* pristine AlN (10-10) facet, surface Al atom (bonded to 3 N, and to O of the adsorbate; level with the adsorbate-free surface's top heavy atom; Al-N 1.79 to 1.87 Å, Al-adsorbate O 2.02 Å; one of 2 alike) beside reacted dicobalt hexacarbonyl tert-butylacetylene (rearranged), coverage 0.59 per nm²: r2SCAN ΔSCF on r2SCAN+rVV10 geometries (remark: its lab check passed, but had no case like this; its calibration, in a metal, may not carry over; other products may be lower) Al 2p3/2 core ionization energy (relative to the vacuum level of the surface with no adsorbate, calibrated using one experimental peak) 78.27 eV